| crystal | case | functional | remark | result |
|---|---|---|---|---|
| InGaZnO4 in the amorphous phase | O atom (bonded to 1 In, 1 Ga and 1 Zn; 3.90 Å from the defect) at an O vacancy holding one H (charge +1; as H on metal; the missing O was bonded to 3 In; nearest metals In at 2.0 Å, In at 2.1 Å, In at 2.3 Å, Zn at 3.1 Å and In at 3.1 Å) | r2SCAN | not checked against measurements; a learned potential made the glass; without the cell's charged background, about 0.2 eV higher per unit of positive charge; with the core hole its sign may differ | ΔEB(O 1s, initial state) with respect to the pristine-film O average -0.25 eV; O 1s binding energy shift in the initial-state approximation, relative to the same atom without the defect -0.06 eV |
| N on O's site in amorphous In-Ga-Zn oxide (In:Ga:Zn = 2:1:3) | at an O site originally bonded to Ga at 1.86 Å, Zn at 1.95 Å, Ga at 1.95 Å | r2SCAN | a learned potential made the glass; not checked against measurements, and a related check on crystals missed; one site in one model | (1+/1−) level relative to the valence band maximum 0.56 eV |
| initially bare Si0.5Ge0.5(100), with buckled dimers (p(2×2)), after adsorbing 9.8 Br per nm² | reaction Br(g) → Br(surface), surface unit cell of 1.23 nm² | RPBE//r2SCAN+rVV10 | r2SCAN+rVV10 missed its lab check on metals; a rebuilt layer, which a real surface needn't reach; one random arrangement of the alloy | integral reaction energy at this coverage, averaged from zero coverage -2.31 eV |
| Al(CH3)Cl2 adsorbed on Al-terminated θ-CuAl2(001) | - | r2SCAN+rVV10//rev-vdW-DF2 | the same calculation in rev-vdW-DF2 missed its lab check on binding energies | ΔG of adsorption at 200 °C and a pressure of 10 Pa, harmonic adsorbate model -0.33 eV; ΔG of adsorption at 300 °C and a pressure of 10 Pa, harmonic adsorbate model -0.07 eV; ΔG of adsorption at 400 °C and a pressure of 10 Pa, harmonic adsorbate model 0.19 eV |
| H-terminated Ge(001)-(2×1) except at the reaction site | reaction Br* + H* → HBr(g) (recombinative desorption) at the two atoms of one dimer (Ge-Br and Ge-H), surface cell area 2.56 nm² | r2SCAN+rVV10 | this method missed its lab check on barriers; the saddle may be that of another motion | forward reaction barrier, Ea,fwd 1.98 eV; reverse barrier from the adsorbed products 0.02 eV; overall energy barrier including desorption (largest rise from any state to a later one) 2.30 eV |
| amorphous Si3N4, surface groups: 4.3 NH2/nm² + 4.3 NH/nm² | reaction N-H* + Ge2H6 → N-GeH3* + GeH4, 1.16 nm² periodic slab, gas held at 10 Pa | transition-state theory on optB88-vdW//r2SCAN+rVV10 | not checked against measurements; its edge-sharing tetrahedra may be unusually reactive; one patch of a glass that a learned potential made; the slab has a lower form | Ea,des of the gaseous product at 250 °C (Arrhenius) 0.26 eV; log10 k_des (k_des in s⁻¹) for the gaseous product at 250 °C 12.0 |
| fragmentation of surface-bound Mo(NH)(CO) into surface-bound Mo(CO) and NH on the (001) face of beta-Mo2N terminated by molybdenum and nitrogen | - | harmonic transition-state theory on r2SCAN+rVV10//rev-vdW-DF2 | the same calculation in rev-vdW-DF2 missed its lab check on barriers | log10 kf(200 °C) in s⁻¹ 2.7; log10 kf(300 °C) in s⁻¹ 4.7; log10 kf(400 °C) in s⁻¹ 6.0; log10 of the reverse rate coefficient in s⁻¹ per surface site at 300 °C, for unit coverages of the reacting species 9.7 |
| α-cristobalite SiO2(101) with 4.9 Q3 silanols (single Si-OH) per nm² | reaction O-Zr(C5H5)(NMe2)2* + H2O + H2O → O-Zr(C5H5)(NMe2)(OH)* + HNMe2 + H2O (co-reactant's ligand exchange; following O-H* + ZrCp(NMe2)3 → O-Zr(C5H5)(NMe2)2* + HNMe2; the grafted Zr is bonded to one O of the surface), surface cell area 1.63 nm² | r2SCAN+rVV10 | - | TS distance between the H and O atoms that become bonded 1.47 angstrom; TS distance between the H and N atoms that become bonded 1.41 angstrom; TS distance between the Zr and O atoms that become bonded 2.30 angstrom; R(O-H) in the transition-state geometry, shorter of the two bonds broken 1.04 angstrom; R(O-H) in the transition-state geometry, longer of the two bonds broken 1.12 angstrom; TS bond length of the Zr–N bond that is cleaved 2.19 angstrom |
| amorphous In-Ga-Zn-O (In:Ga:Zn = 10:1:1) | In atom (bonded to 4 O and 1 H; to 5 O without the defect; 2.15 Å from the defect) at an O vacancy holding one H (charge +1; as H on metal; the missing O was bonded to 2 In, 1 Ga and 1 Zn; nearest metals In at 2.1 Å, Zn at 2.2 Å, In at 2.2 Å, Ga at 2.4 Å and In at 3.6 Å) | HSE06 on r2SCAN geometries | such values missed their lab check, which had only other elements; a learned potential made the glass | ¹¹⁵In quadrupolar coupling constant C_Q 296 MHz |
| one Pt atom on a free-standing pristine MoSe2 monolayer with the trigonal prismatic 1H structure | - | r2SCAN+rVV10 | not checked against measurements; the top is a crossing of two electronic states; assumes that the spin changes freely | energy barrier for passing through the monolayer from the landing site 2.27 eV |
| a free-standing (010) film of 6 cation layers cut from polar orthorhombic (Pca21) Hf0.5Zr0.5O2 | polar axis c, Hf and Zr in alternate planes, with 2 H2O taken up on each face per 27 Å² cell | r2SCAN+rVV10 | this method missed its lab check | surface formation energy (mean of both faces, relative to the crystal and free H2O at 0 K) -0.10 J m⁻²; E_ads per H2O on the clean slab (negative if exothermic) -1.904 eV |
| gas-phase reaction SiCl2(CH3)2 → C2H6 + SiCl2 | - | ωB97M-V//PBE0-D3(BJ) | not checked against measurements | enthalpy of reaction at 298 K 209.6 kJ/mol |